Calculated properties

1. Pd2BiTe (Pbcm): r2SCAN unscreened plasma energy of free electrons 4.19 eV, least unscreened plasma energy over polarisations 3.85 eV, lowest plasmon 10.73 eV, plasmonic quality −ε1/ε2 at 633 nm 0.99, sunlight absorbed by an opaque piece 28 %, daylight through a 10 nm film 30 %
2. Ti2Nb2C3 (C2/m): r2SCAN reflectance (450 nm) 46 %, reflectance (550 nm) 47 %, reflectance (633 nm) 51 %, reflectance (650 nm) 52 %